DFT results

Q: What does PET-MAD-S 1.6 (machine-learned potential) give for monoclinic Cd₃Zn₃Se₂Te₄ (Pm, #6)?
A: The E_f is -0.64 eV per atom.

Task: estimate the DFT-r2SCAN result for hexagonal triiron carbide (P6₃22, #182) (remark: doubtful).
Answer: reflectance R at λ = 589 nm 53.02 %, refractive index at a wavelength of 589 nm 3.470, Im(ñ) at 589 nm 3.092, refractive index at a wavelength of 193 nm 1.560 and Im(ñ) at 193 nm 2.148

Q: What does PBEsol+D3 give for AgAu2InBi2 (P-4m2)?
A: The mean atomic volume is 24.0 Å^3/atom.

Task: estimate the PET-OMat-S (machine-learned potential) result for Sc2Ti2GaGe (P4mm) (1 + 1 superlattice).
Answer: mean atomic volume 19.0 Å^3/atom

Q: What does DFT-HSE06 give for monoclinic CoPdPt₆Si₄ (Pm, #6)?
A: The N(E) within ~0.4 eV of EF is 0.211 states/eV per atom.

Task: estimate the DFT-r2SCAN result for tetragonal AgCuCdSnSe₂S₂ (P-4, #81) ((2+2) SL).
Answer: onset of the high-absorption region (α ≥ 10/μm) 1.256 eV, reflectance R at λ = 589 nm 21.06 %, refractive index at a wavelength of 589 nm 2.389, Im(ñ) at 589 nm 0.788, refractive index at a wavelength of 193 nm 2.119 and Im(ñ) at 193 nm 1.730

Q: What does DFT-HSE06 give for SrGeN (P4/nmm)?
A: The θD from the mean sound velocity is 308.2 K.

Task: estimate the DFT-r2SCAN result for tetragonal Cd₄S₂SeTe (I-4, #82).
Answer: E_f -0.71 eV per atom

Task: estimate the DFT-HSE06 result for monoclinic Ca₂ZnCdP₂ (P2/m, #10) ((2+2) SL).
Answer: E_f -0.77 eV per atom

Q: What does DFT-HSE06 give for trigonal CaMg₂Se₃ (P-3m1, #164)?
A: The hole effective mass mh* harmonically averaged over directions is 0.398 m_e.

Q: What does DFT-r2SCAN give for tetragonal ordered Hf₀.₅Ti₀.₅Pd₃ (P4/mmm, #123) ((2+2) SL)?
A: The theoretical density is 11.76 g/cm3, the mean nearest-neighbor separation is 2.764 Å, the a-axis lattice constant is 3.941 Å, the cell parameter along the c axis is 15.73 Å, the Ti–neighbour distance averaged over the 12 closest atoms is 2.766 Å and the Hf–neighbour distance averaged over the 12 closest atoms is 2.804 Å.

Task: estimate the rVV10+SOC result for tetragonal YbPdPtPb (P4/mmm, #123) ((1+1) SL).
Answer: N(E) within ~0.4 eV of EF 2.816 states/eV per atom

Q: What does SevenNet-0 (machine-learned potential) give for Mn2VSi (F-43m)?
A: The K0 is 194 GPa.

Q: What does DFT-PBEsol give for tetragonal BaCaAg₄Ge₄ (P4/mmm, #123) ((1+1) SL)?
A: The calculated band gap is 0.00 eV.

Task: estimate the MACE-MPA-0 (machine-learned potential) result for monoclinic Ti₂AgAu (P2/m, #10) ((4+4) SL).
Answer: E_f -0.14 eV per atom

Q: What does DFT-HSE06 give for Na2SrSeS (P-3m1) (2 + 2 superlattice)?
A: The mean atomic volume is 26.2 Å^3/atom.